Calculated properties

HSE06 gives caesium hexafluoroosmate(V) (R3̄m, #166) a cell volume per atom of 19.8 Å³ per atom.

SCAN+rVV10 predicts that HfSnS3Te (P3m1) has a cell volume per atom of 24.8 Å³ per atom.

PBEsol gives CdMg₄S₂Te₃ (Cm, #8) a cell volume per atom of 28.8 Å³ per atom.

PBEsol gives Zn₄HgTe₅ (R3m, #160) a cell volume per atom of 29.2 Å³ per atom.

PBEsol gives Ta₅Mo (Cmmm, #65) a cell volume per atom of 17.2 Å³ per atom.

PBEsol gives MgAg₂SnSe₄ (P4̄2m, #111) a cell volume per atom of 26.7 Å³ per atom.

BEEF-vdW gives BiSbSTeSe (Cm) a cell volume per atom of 31.5 Å³ per atom.

r2SCAN gives Sc₅YN₆ (Pmmm, #47) a cell volume per atom of 12.0 Å³ per atom.

HSE06+D3(BJ) gives TiMoS₄ (R3m, #160) a cell volume per atom of 17.2 Å³ per atom.

LDA gives AlBP₂ (P3m1, #156) (pressure: 3 GPa) a cell volume per atom of 15.1 Å³ per atom.

PBEsol predicts that InAl₃P₄ (P4̄m2, #115) (pressure: 0.5 GPa) has a cell volume per atom of 21.5 Å³ per atom.

r2SCAN+D3(BJ)+SOC predicts that ZrSnS₂Te₂ (P3m1, #156) has a cell volume per atom of 27.3 Å³ per atom.